Computed values

Q: What does r²SCAN give for the NbGaGe (131) surface (Cmcm, orthorhombic) (remark: on (131), next to Ga, Ge and Nb)?
A: The energy of N2's fragments side by side in r2SCAN is -0.25 eV.

Q: What does r²SCAN give for the (311) surface of C15 YIr2 (Fd-3m) (remark: on (311), next to Ir and Y)?
A: The energy of N2's fragments side by side in r2SCAN is -2.57 eV.

Task: estimate the r²SCAN result for the FeCoP (210) surface (Pnma, orthorhombic) (remark: on (210), next to Co, Fe and P).
Answer: energy of N2's fragments side by side in r2SCAN 0.73 eV

Task: estimate the r²SCAN result for the MnCoAl2 (110) surface (P4/mmm, tetragonal) (remark: on (110), next to Al, Co and Mn).
Answer: energy of N2's fragments side by side in r2SCAN -2.24 eV